[RPBE] MnAl6 [Cmcm], compare: mixture: electronic band gap from the Hammer–Hansen–Nørskov (RPBE) functional = 0.00 eV; vs measured: band gap 0 eV (metallic, no gap)
[RPBE] TiNb12Sn3 [Pmmm], compare: mixture: electronic band gap from the Hammer–Hansen–Nørskov (RPBE) functional = 0.00 eV